transition-state theory on HSE06-D3(BJ)//r2SCAN+rVV10 predicts that the etch step (*N)3SiF + HF(g) → (*N)2SiF2 + *NH (HF breaking the Si-N back bond, with a neighbouring group of the surface as the proton's relay) on amorphous Si3N4 with 4.3 NH2 and 4.3 NH per nm² (at the Si that starts bonded to F at 1.60, N at 1.73, N at 1.76 and N at 1.78 Å, whose 1.78 Å bond breaks, 1.16 nm² cell) (remark: r2SCAN+rVV10 missed its lab check on barriers; a higher saddle may lie on the way; its edge-sharing tetrahedra may be unusually reactive; one patch of a glass that a learned potential made; one site of one small amorphous model; the surface is metastable, as it has a lower form) has a log10 of the rate of crossing the barrier in s⁻¹ (from the gas at 1 Torr, per free site, 250 °C) of -5.8, a log10 of the rate of crossing the barrier in s⁻¹ (from the gas at 1 Torr, per free site, 600 °C) of -2.6, a log10 of the rate constant of crossing the barrier in s⁻¹ (from the adsorbed state, 25 °C) of -14.4, a log10 of the rate constant of crossing the barrier in s⁻¹ (from the adsorbed state, 250 °C) of -3.2 and a log10 of the rate constant of crossing the barrier in s⁻¹ (from the adsorbed state, 600 °C) of 2.8.
transition-state theory on RPBE//r2SCAN+rVV10 gives the reaction SnCl2(g) + H* → SnHCl2* (insertion in a surface bond) at a surface Si atom on H-passivated Si(111) (simulation cell of area 1.15 nm²) (remark: not checked against measurements) a log10 of the rate of crossing the barrier in s⁻¹ (from the gas at 1 Torr, per free site, 400 °C) of -11.9, a log10 of the rate of crossing the barrier in s⁻¹ (from the gas at 1 Torr, per free site, 600 °C) of -8.8, a log10 of the rate of crossing the barrier in s⁻¹ (from the gas at 1 Torr, per free site, 800 °C) of -6.8 and a log10 of the rate of crossing the barrier in s⁻¹ (from the gas at 1 Torr, per free site, 1000 °C) of -5.4.
transition-state theory on HSE06-D3(BJ)//r2SCAN+rVV10 predicts that the reaction H2O(g) + C2H5* → OH* + C2H6(g) (exchange with a surface group; the molecule's H atom bonds to the surface group's C atom, and the rest of the molecule stays on the surface) at a surface In atom on H-precovered InN(0001), reaction site excepted (75% H coverage of the top-layer atoms, H bonded to a neighbouring In, lateral cell area 1.30 nm²) (remark: not checked against measurements) has a log10 of the rate of crossing the barrier in s⁻¹ (from the gas at 1 Torr, per free site, 400 °C) of 3.8, a log10 of the rate of crossing the barrier in s⁻¹ (from the gas at 1 Torr, per free site, 550 °C) of 3.6, a log10 of the rate of crossing the barrier in s⁻¹ (from the gas at 1 Torr, per free site, 700 °C) of 3.5, a log10 of the rate constant of crossing the barrier in s⁻¹ (from the adsorbed state, 400 °C) of 6.3, a log10 of the rate constant of crossing the barrier in s⁻¹ (from the adsorbed state, 550 °C) of 7.4 and a log10 of the rate constant of crossing the barrier in s⁻¹ (from the adsorbed state, 700 °C) of 8.2.
transition-state theory on HSE06-D3(BJ)//r2SCAN+rVV10 with a ωB97M-V cluster correction gives the etch step (*C)3Si• + CH3F(g) → (*C)3SiF + CH3(g) (the dangling bond taking F from CH3F) on 4H-SiC(0001) slab whose top-layer Si atoms are each capped with a single H (in-plane cell area of 0.98 nm²) (remark: r2SCAN+rVV10 missed its lab check on barriers; a barrierless path may exist; on the hexagonally stacked one of this polytype's two terraces; semilocal DFT tends to lower or remove radicals' barriers) a log10 of the rate of crossing the barrier in s⁻¹ (from the gas at 1 Torr, per free site, 25 °C) of -6.6, a log10 of the rate of crossing the barrier in s⁻¹ (from the gas at 1 Torr, per free site, 250 °C) of -2.1, a log10 of the rate of crossing the barrier in s⁻¹ (from the gas at 1 Torr, per free site, 600 °C) of 0.5 and a log10 of the rate constant of crossing the barrier in s⁻¹ (from the adsorbed state, 25 °C) of 0.6.
transition-state theory on HSE06-D3(BJ)//r2SCAN+rVV10 gives the reaction H2O(g) → OH* + H* (dissociative adsorption; OH goes to the In atom and H to the P atom) at two top atoms that face each other across a trough (bare In and bare P) on clean InP(110) (1.47 nm² cell) (remark: r2SCAN+rVV10 missed its lab check on barriers) a log10 of the rate of crossing the barrier in s⁻¹ (from the gas at 1 Torr, per free site, 400 °C) of 2.6, a log10 of the rate of crossing the barrier in s⁻¹ (from the gas at 1 Torr, per free site, 550 °C) of 2.7, a log10 of the rate of crossing the barrier in s⁻¹ (from the gas at 1 Torr, per free site, 700 °C) of 2.7, a log10 of the rate constant of crossing the barrier in s⁻¹ (from the adsorbed state, 400 °C) of 6.6, a log10 of the rate constant of crossing the barrier in s⁻¹ (from the adsorbed state, 550 °C) of 7.7 and a log10 of the rate constant of crossing the barrier in s⁻¹ (from the adsorbed state, 700 °C) of 8.6.
transition-state theory on RPBE//r2SCAN+rVV10 predicts that the reaction O-Al(iBu)2* + NH3 → O-Al(iBu)(NH2)* + isobutane (co-reactant's ligand exchange; following O-H* + Al(iBu)3 → O-Al(iBu)2* + isobutane; the grafted Al is bonded to one O and one OH of the surface) on α-cristobalite SiO₂(101) surface with 4.9 single silanol groups/nm² (simulation cell of area 1.63 nm²) (remark: r2SCAN+rVV10 missed its lab check on barriers; a barrierless path may exist) has a log10 of the rate of crossing the barrier in s⁻¹ (from the gas at 1 Torr, per free site, 200 °C) of 0.2, a log10 of the rate of crossing the barrier in s⁻¹ (from the gas at 1 Torr, per free site, 300 °C) of 0.5, a log10 of the rate of crossing the barrier in s⁻¹ (from the gas at 1 Torr, per free site, 400 °C) of 0.8, a log10 of the rate constant of crossing the barrier in s⁻¹ (from the adsorbed state, 100 °C) of 1.9, a log10 of the rate constant of crossing the barrier in s⁻¹ (from the adsorbed state, 200 °C) of 4.1 and a log10 of the rate constant of crossing the barrier in s⁻¹ (from the adsorbed state, 300 °C) of 5.6.
transition-state theory on r2SCAN+rVV10 predicts that the reaction NH2* + MeOH → OMe* + NH3 (surface group's replacement) on (NH₂ + H)/GaN(10-10) at a coverage of one NH₂ on each surface Ga and one H on each surface N (simulation cell of area 0.99 nm²) (remark: not checked against measurements) has a log10 of the rate of crossing the barrier in s⁻¹ (from the gas at 1 Torr, per free site, 100 °C) of -3.9, a log10 of the rate of crossing the barrier in s⁻¹ (from the gas at 1 Torr, per free site, 200 °C) of -2.9, a log10 of the rate of crossing the barrier in s⁻¹ (from the gas at 1 Torr, per free site, 300 °C) of -2.2, a log10 of the rate of crossing the barrier in s⁻¹ (from the gas at 1 Torr, per free site, 400 °C) of -1.7, a log10 of the rate constant of crossing the barrier in s⁻¹ (from the adsorbed state, 100 °C) of -1.8 and a log10 of the rate constant of crossing the barrier in s⁻¹ (from the adsorbed state, 200 °C) of 1.0.
transition-state theory on r2SCAN+rVV10 predicts that the reaction O-SiHCl2* + H2O → O-SiHCl(OH)* + HCl (co-reactant's ligand exchange; following O-H* + SiHCl3 → O-SiHCl2* + HCl; the grafted Si is bonded to one O of the surface) on hydroxylated α-Al2O3(0001), with 15.3 bridging OH per nm² (1.37 nm² cell) (remark: this method missed its lab check on barriers) has a log10 of the rate of crossing the barrier in s⁻¹ (from the gas at 1 Torr, per free site, 100 °C) of 2.9, a log10 of the rate of crossing the barrier in s⁻¹ (from the gas at 1 Torr, per free site, 200 °C) of 2.6, a log10 of the rate of crossing the barrier in s⁻¹ (from the gas at 1 Torr, per free site, 300 °C) of 2.5, a log10 of the rate of crossing the barrier in s⁻¹ (from the gas at 1 Torr, per free site, 400 °C) of 2.4, a log10 of the rate constant of crossing the barrier in s⁻¹ (from the adsorbed state, 100 °C) of 4.6 and a log10 of the rate constant of crossing the barrier in s⁻¹ (from the adsorbed state, 200 °C) of 6.1.
transition-state theory on HSE06-D3(BJ)//r2SCAN+rVV10 predicts that the etch step (*NH)(*O)Si(OH)2 + H2O(g) → (*O)Si(OH)3 + *NH2 (H2O breaking the Si-N back bond, with a neighbouring group of the surface as the proton's relay; once the site has reacted with 1 H2O) on Si₂N₂O (amorphous, surface groups per nm²: 1.7 NH₂, 3.4 OH, 3.4 NH) (four-coordinate Si site, Si-O = 1.62/1.63/1.66 Å and Si-N = 1.71 Å in the initial state, 1.71 Å bond dissociates, 1.18 nm² periodic cell) (remark: r2SCAN+rVV10 missed its lab check on barriers; its edge-sharing tetrahedra may be unusually reactive; one patch of a glass that a learned potential made; one site of one small amorphous model; the surface is metastable, as it has a lower form) has a log10 of the rate of crossing the barrier in s⁻¹ (from the gas at 1 Torr, per free site, 250 °C) of -14.7, a log10 of the rate of crossing the barrier in s⁻¹ (from the gas at 1 Torr, per free site, 600 °C) of -8.0, a log10 of the rate constant of crossing the barrier in s⁻¹ (from the adsorbed state, 25 °C) of -28.0, a log10 of the rate constant of crossing the barrier in s⁻¹ (from the adsorbed state, 250 °C) of -10.8 and a log10 of the rate constant of crossing the barrier in s⁻¹ (from the adsorbed state, 600 °C) of -1.7.
transition-state theory on HSE06-D3(BJ)//r2SCAN+rVV10 with a CCSD(T) cluster correction predicts that the etch step (*Si)Si(OH)3 + H2O(g) → *SiH + Si(OH)4(g) (H2O breaking the last Si-Si back bond; once the site has reacted with 2 H2O) on dimerized Si₀.₅Ge₀.₅(100)-(2×1) with all dimer atoms singly capped by hydrogen (site: Si, initial bonds (Å): O 1.63, O 1.64, O 1.64, Si 2.35, bond broken: 2.35 Å, cell area: 1.22 nm²) (remark: r2SCAN+rVV10 missed its lab check on barriers; one random arrangement of the alloy) has a log10 of the rate of crossing the barrier in s⁻¹ (from the gas at 1 Torr, per free site, 25 °C) of -16.0, a log10 of the rate of crossing the barrier in s⁻¹ (from the gas at 1 Torr, per free site, 250 °C) of -8.3, a log10 of the rate of crossing the barrier in s⁻¹ (from the gas at 1 Torr, per free site, 600 °C) of -4.2, a log10 of the rate constant of crossing the barrier in s⁻¹ (from the adsorbed state, 25 °C) of -11.0, a log10 of the rate constant of crossing the barrier in s⁻¹ (from the adsorbed state, 250 °C) of -1.2 and a log10 of the rate constant of crossing the barrier in s⁻¹ (from the adsorbed state, 600 °C) of 4.0.
transition-state theory on HSE06-D3(BJ)//r2SCAN+rVV10 gives the ligand transfer F* + Hacac → acac* + HF, which hands acac to a top Ba atom (originally bonded to 7 F) on BaF2(111) (1.48 nm² cell) (remark: r2SCAN+rVV10 missed its lab check on barriers; a lower path may exist; the products lie above the transition state) a log10 of the rate of crossing the barrier in s⁻¹ (from the gas at 1 Torr, per free site, 150 °C) of 0.8, a log10 of the rate of crossing the barrier in s⁻¹ (from the gas at 1 Torr, per free site, 250 °C) of 0.8, a log10 of the rate of crossing the barrier in s⁻¹ (from the gas at 1 Torr, per free site, 350 °C) of 0.9, a log10 of the rate constant of crossing the barrier in s⁻¹ (from the adsorbed state, 150 °C) of 3.7, a log10 of the rate constant of crossing the barrier in s⁻¹ (from the adsorbed state, 250 °C) of 5.6 and a log10 of the rate constant of crossing the barrier in s⁻¹ (from the adsorbed state, 350 °C) of 6.9.
transition-state theory on r2SCAN+rVV10 predicts that the ligand transfer F* + Al(CH3)3 → CH3* + AlF(CH3)2, which hands CH3 to a top La atom (originally bonded to 9 F; already with 2 CH3 in place of as many F) on LaF₃ (0001) surface (cell area 1.33 nm²) (remark: this method missed its lab check on barriers; a higher saddle may lie on the way; the barrier may be largely the molecule's release from another site; the products lie above the transition state) has a log10 of the rate of crossing the barrier in s⁻¹ (from the gas at 1 Torr, per free site, 350 °C) of -3.3, a log10 of the rate constant of crossing the barrier in s⁻¹ (from the adsorbed state, 150 °C) of -9.0, a log10 of the rate constant of crossing the barrier in s⁻¹ (from the adsorbed state, 250 °C) of -5.0 and a log10 of the rate constant of crossing the barrier in s⁻¹ (from the adsorbed state, 350 °C) of -2.2.
transition-state theory on RPBE//r2SCAN+rVV10 gives the etch step CF4(g) → CF2 (on 1 N) + 2 F (each on 1 Al), with the surface's Al-N formed, and Al-N parted (CF4 breaking its C-F bond) on clean AlN(10-10) surface (in-plane cell area of 0.93 nm²) (remark: not checked against measurements; a lower path may exist; crowded by its periodic images) a log10 of the rate of crossing the barrier in s⁻¹ (from the gas at 1 Torr, per free site, 25 °C) of -14.7, a log10 of the rate of crossing the barrier in s⁻¹ (from the gas at 1 Torr, per free site, 250 °C) of -6.8 and a log10 of the rate of crossing the barrier in s⁻¹ (from the gas at 1 Torr, per free site, 600 °C) of -2.4.
transition-state theory on RPBE//r2SCAN+rVV10 predicts that the reaction O-H* + TiCl4 → O-TiCl3* + HCl (first ligand exchange) on Ge(100)-(2×1), with one OH and one H on each dimer, and every OH on the same side of the row (1.28 nm² cell) (remark: r2SCAN+rVV10 missed its lab check on barriers) has a log10 of the rate of crossing the barrier in s⁻¹ (from the gas at 1 Torr, per free site, 300 °C) of -6.3 and a log10 of the rate of crossing the barrier in s⁻¹ (from the gas at 1 Torr, per free site, 400 °C) of -5.3.
transition-state theory on HSE06-D3(BJ)//r2SCAN+rVV10 predicts that the etch step PF3(g) → F (on 1 Sn) + PF2 (on 1 O and 1 Sn) (PF3 breaking its P-F bond) on pristine rutile SnO₂(110) (in-plane cell area of 1.29 nm²) (remark: not checked against measurements; sensitive to the slab's thickness) has a log10 of the rate of crossing the barrier in s⁻¹ (from the gas at 1 Torr, per free site, 250 °C) of 3.5, a log10 of the rate of crossing the barrier in s⁻¹ (from the gas at 1 Torr, per free site, 600 °C) of 2.7, a log10 of the rate constant of crossing the barrier in s⁻¹ (from the adsorbed state, 25 °C) of 5.8, a log10 of the rate constant of crossing the barrier in s⁻¹ (from the adsorbed state, 250 °C) of 8.6 and a log10 of the rate constant of crossing the barrier in s⁻¹ (from the adsorbed state, 600 °C) of 10.0.
transition-state theory on RPBE//r2SCAN+rVV10 gives the reaction Si2H6(g) → SiH3* + SiH3* (dissociative adsorption; SiH3 goes to the Ga atom and SiH3 to the As atom) at a threefold atom at the trench's edge and the dimer atom that it bears (bare Ga and bare As) on clean GaAs(001)-β2(2×4) (2.55 nm² cell) (remark: r2SCAN+rVV10 missed its lab check on barriers) a log10 of the rate of crossing the barrier in s⁻¹ (from the gas at 1 Torr, per free site, 400 °C) of -10.0, a log10 of the rate of crossing the barrier in s⁻¹ (from the gas at 1 Torr, per free site, 550 °C) of -7.8 and a log10 of the rate of crossing the barrier in s⁻¹ (from the gas at 1 Torr, per free site, 700 °C) of -6.2.
transition-state theory on r2SCAN+rVV10 gives the reaction CoCp(CO)2 → Co(C5H5)(CO)* + CO* (dissociative adsorption) on uncovered Ag(111) surface (surface supercell of 1.15 nm²) (remark: this method missed its lab check on barriers) a log10 of the rate of crossing the barrier in s⁻¹ (from the gas at 1 Torr, per free site, 100 °C) of 2.0, a log10 of the rate of crossing the barrier in s⁻¹ (from the gas at 1 Torr, per free site, 200 °C) of 1.8, a log10 of the rate of crossing the barrier in s⁻¹ (from the gas at 1 Torr, per free site, 300 °C) of 1.8, a log10 of the rate of crossing the barrier in s⁻¹ (from the gas at 1 Torr, per free site, 400 °C) of 1.7, a log10 of the rate constant of crossing the barrier in s⁻¹ (from the adsorbed state, 100 °C) of 4.1 and a log10 of the rate constant of crossing the barrier in s⁻¹ (from the adsorbed state, 200 °C) of 6.0.
transition-state theory on RPBE//r2SCAN+rVV10 gives the etch step CF4(g) → CF3 (on 3 Ti) + F (on 3 Ti) (CF4 breaking its C-F bond) on bare Ti-terminated TiN(111) (cell area 0.93 nm²) (remark: not checked against measurements; r2SCAN+rVV10's magnetism here may be an artefact) a log10 of the rate of crossing the barrier in s⁻¹ (from the gas at 1 Torr, per free site, 25 °C) of -14.2, a log10 of the rate of crossing the barrier in s⁻¹ (from the gas at 1 Torr, per free site, 250 °C) of -6.7 and a log10 of the rate of crossing the barrier in s⁻¹ (from the gas at 1 Torr, per free site, 600 °C) of -2.4.
transition-state theory on rev-vdW-DF2//r2SCAN+rVV10 gives the reaction H2 → H* + H* (dissociative adsorption) on m-WO₃(001) (clean) (surface supercell of 1.08 nm²) (remark: r2SCAN+rVV10 missed its lab check on barriers) a log10 of the rate of crossing the barrier in s⁻¹ (from the gas at 1 Torr, per free site, 100 °C) of -9.3, a log10 of the rate of crossing the barrier in s⁻¹ (from the gas at 1 Torr, per free site, 200 °C) of -6.7, a log10 of the rate of crossing the barrier in s⁻¹ (from the gas at 1 Torr, per free site, 300 °C) of -5.0 and a log10 of the rate of crossing the barrier in s⁻¹ (from the gas at 1 Torr, per free site, 400 °C) of -3.8.
transition-state theory on rev-vdW-DF2//r2SCAN+rVV10 gives the etch step CF3I(g) → CF3 (on 2 Mg and 1 O) + I (on 2 Mg), with the surface's Mg-O parted (CF3I breaking its C-I bond) on clean MgO(100) surface (in-plane cell area of 1.41 nm²) (remark: not checked against measurements; a lower path may exist) a log10 of the rate of crossing the barrier in s⁻¹ (from the gas at 1 Torr, per free site, 25 °C) of -27.8, a log10 of the rate of crossing the barrier in s⁻¹ (from the gas at 1 Torr, per free site, 250 °C) of -15.3, a log10 of the rate of crossing the barrier in s⁻¹ (from the gas at 1 Torr, per free site, 600 °C) of -8.4, a log10 of the rate constant of crossing the barrier in s⁻¹ (from the adsorbed state, 25 °C) of -21.1, a log10 of the rate constant of crossing the barrier in s⁻¹ (from the adsorbed state, 250 °C) of -6.6 and a log10 of the rate constant of crossing the barrier in s⁻¹ (from the adsorbed state, 600 °C) of 1.1.
transition-state theory on HSE06-D3(BJ)//r2SCAN+rVV10 predicts that the reaction Ge2H6(g) → GeH3* + GeH3* (dissociative adsorption; GeH3 goes to the Ge atom and GeH3 to the Sn atom) at neighbouring atoms of two dimers in one row (bare Ge and bare Sn) on Ge(001)-(2×1):H surface, apart from the reacting sites (surface supercell of 2.56 nm²) (remark: r2SCAN+rVV10 missed its lab check on barriers; a lower path may exist) has a log10 of the rate of crossing the barrier in s⁻¹ (from the gas at 1 Torr, per free site, 300 °C) of -0.6, a log10 of the rate of crossing the barrier in s⁻¹ (from the gas at 1 Torr, per free site, 400 °C) of -0.4, a log10 of the rate of crossing the barrier in s⁻¹ (from the gas at 1 Torr, per free site, 500 °C) of -0.1, a log10 of the rate constant of crossing the barrier in s⁻¹ (from the adsorbed state, 300 °C) of 4.6, a log10 of the rate constant of crossing the barrier in s⁻¹ (from the adsorbed state, 400 °C) of 5.7 and a log10 of the rate constant of crossing the barrier in s⁻¹ (from the adsorbed state, 500 °C) of 6.5.